1. Lu2Si2O7 [C2/m], Zr on Lu's site, in the growth that favours it most: r²SCAN with HSE06 band edges energy of formation for net charge +1 with the electron chemical potential at the VBM -3.79 eV, energy of formation for net charge 0 with the electron chemical potential at the VBM 1.46 eV, energy of formation for net charge -1 with the electron chemical potential at the VBM 8.10 eV
2. AgGaS2 [Pna21], S on Ga's site: r²SCAN with HSE06 band edges (-2/-3) thermodynamic transition level above the valence band edge 2.36 eV, (-2/-3) thermodynamic transition level below the conduction band edge 0.02 eV